DFT results

| crystal | symmetry | case | functional | remark | highest zone-center phonon frequency [cm-1] |
|---|---|---|---|---|---|
| Ti2Ru3Al | P4/mmm | - | HISS | without LO-TO splitting | 391 |
| BeSeSnTe | #186 | - | rVV10 | without LO-TO splitting | 434 |
| Ag3FrRb2Sb2 | #166 | - | GGA-PBEsol | without LO-TO splitting | 203 |
| BrCs2INa2S | #107 | - | r2SCAN meta-GGA | without LO-TO splitting | 307 |
| F2Ga2MoO8W | #115 | - | r2SCAN meta-GGA | without LO-TO splitting | 1025 |
| Ag3AsS4 (silver tetrathioarsenate) | #121 | - | GGA-PBEsol | without LO-TO splitting | 349 |
| As2MgO6 | #162 | - | vdW-DF-C09 | without LO-TO splitting | 698 |
| Al2AsIn3N4 | #160 | -3% biaxial (10-10) strain at constant perpendicular cell length | r2SCAN meta-GGA | without LO-TO splitting | 788 |
| LuOsSi3 | I4mm | on the lattice of LaOsSi3 | r2SCAN meta-GGA | without LO-TO splitting | 393 |
| IrKSe2 | #160 | - | GGA-PBEsol | without LO-TO splitting | 220 |
| YRhBC | P4/nmm | - | GGA-PBEsol | without LO-TO splitting | 1080 |
| Nb4Ni | Fmmm | at 8 GPa | r2SCAN meta-GGA | without LO-TO splitting | 264 |
| Au10InSn | #12 | - | r2SCAN meta-GGA | without LO-TO splitting | 141 |
| AgAuCs2Te2 | #187 | [0001] axis strained by +1%, remaining dimensions unchanged | BEEF-vdW | without LO-TO splitting | 116 |
| SrFeCoSi2 | I-4m2 | - | HSE06 hybrid DFT | without LO-TO splitting | 437 |
| FeMn2V3 | #123 | - | GGA-PBEsol | without LO-TO splitting | 327 |
| Cu3O | #162 | under 12 GPa | r2SCAN meta-GGA | without LO-TO splitting | 491 |
| In2S2Se | #44 | - | PET-OMAD-S+D3(BJ) (machine-learned potential) | without LO-TO splitting | 303 |
| Pb3S4Sn | #38 | (001) in-plane biaxial strain of -0.8% | r2SCAN+rVV10 | without LO-TO splitting | 264 |
| WC-type niobium mononitride | - | - | HSEsol | without LO-TO splitting | 578 |
| Rb4AuHCl2 | P2/m | - | HSE06 hybrid DFT | without LO-TO splitting | 412 |
| ordered Si0.5Sn0.5 | #187 | (0001) in-plane biaxial strain of -1% | r2SCAN meta-GGA | without LO-TO splitting | 447 |
| BiGa2Nb4Rh4Sb | #82 | - | GGA-PBEsol | without LO-TO splitting | 251 |
| Br2ClF4IRb4 | #38 | in the unit cell of Cs4Br2IClF4 | r2SCAN meta-GGA | without LO-TO splitting | 343 |
| AuCaSb | #186 | +2.4% uniaxial strain parallel to [1-100] | r2SCAN meta-GGA | without LO-TO splitting | 211 |
| BeHF | I212121 | -1% biaxial strain in the (100) plane | r2SCAN meta-GGA | without LO-TO splitting | 2064 |
| wurtzite cadmium(II) selenide | #186 | (10-10) in-plane biaxial strain of +2% | HSE06 hybrid DFT | without LO-TO splitting | 175 |
| MgBr2 (magnesium dibromide) | #166 | - | PBEsol+D3(BJ) | without LO-TO splitting | 311 |
| Au2Pt | #12 | - | CHGNet 0.3.0 (machine-learned potential) | without LO-TO splitting | 113 |
| ordered FeSn0.5Ge0.5 | #225 | - | r2SCAN meta-GGA | without LO-TO splitting | 223 |
| CdSnO3 (cadmium metastannate) | #63 | - | N12 | without LO-TO splitting | 654 |
| RbTe4TlY2 | #187 | - | PET-OMat-S (machine-learned potential) | without LO-TO splitting | 183 |